{"formula": "hydroxylated m-HfO₂(1̄11) with 2.3 terminal and 2.3 bridging OH groups per nm²", "case": "gain peak (mostly the antisymmetric deformation of CH3 bonded to N; the lower in wavenumber of 2 such) in the infrared difference spectrum (after less before, reacting groups only, field normal to the surface, 20 cm-1 line width) of the step O-H* + SiMe2(NMe2)2 → O-SiMe2(NMe2)* + HNMe2, 1.3 nm² surface cell", "xc": "r²SCAN+rVV10", "remark": "such values missed their lab check in r2SCAN+rVV10; the product may have lower forms", "harmonic frequency [1/cm]": 1484}
{"formula": "α-cristobalite SiO2(101) with 4.9 single silanols per nm²", "case": "band of the bend of CH bonded to two C and Hf (mixed with the C-C stretch of CH bonded to two C and Hf; the 3rd highest in wavenumber of 5 such; 2 modes per cell) at the reacting site after the step O-H* + Hf(MeCp)2Me(OMe) → O-Hf(MeCp)2(OMe)* + CH4, 1.6 nm² cell", "xc": "PBEsol", "remark": "such values missed their lab check in r2SCAN+rVV10; the product may have lower forms", "mean harmonic wavenumber weighted by IR intensity [1/cm]": 928}
{"formula": "(OH + H)/Ge(100)-(2×1) with one pair on every dimer and all pairs oriented alike along the row", "case": "band of the antisymmetric C-H stretch of CH2 bonded to C and N (2 modes per cell) at the reacting site after the step O-H* + Hf(NEtMe)4 → O-Hf(NEtMe)3* + HNEtMe, 1.3 nm² surface cell", "xc": "PBEsol", "remark": "the product may have lower forms", "mean harmonic wavenumber weighted by IR intensity [1/cm]": 2863}
{"formula": "beta-Ga2O3", "sg": "C2/m", "case": "F on O's site next to interstitial H, charge 0, at a 3-fold site of O, C1 symmetry, local vibrational mode: the highest of 3, mainly a stretch of Ga-H", "xc": "PBEsol at r²SCAN's lattice", "remark": "rough, as the stretch pulls hard on its neighbours", "harmonic vibrational frequency [1/cm]": 1727}